Q: What does r2SCAN give for the (001) surface of triclinic WO3 (P-1) (ending in O over WO2, from the bulk band edges)?
A: The E_vac − E_CBM is 6.17 eV.
Experiment gives WO3 (P21/c) an electron affinity of 6.4 eV.